Simulation summary

compound & case & theory & remark & pKa at 25 °C \\
\hline
the aqueous equilibrium [Ce(NO3)(H2O)7]²⁺ ⇌ [Ce(NO3)(OH)(H2O)6]⁺ + H⁺ & ligand, in any protonation state: nitrate & r2SCAN-D4/SMD//B3LYP-D4 with 12 explicit outer waters & the same calculation in ωB97M-V/SMD missed its lab check; the method's mean absolute error on like measurements is 2.6 log units; Ce's f orbital was held fixed, which can move it by several kJ/mol & 2.6 \\